Simulation summary

crystal; space group; functional; colour CIELAB (L*); colour CIELAB (a*); colour CIELAB (b*); colour CIELAB (C*)
Ca5Rh2Au2; Cmce; r2SCAN; 75; 3; 1; 3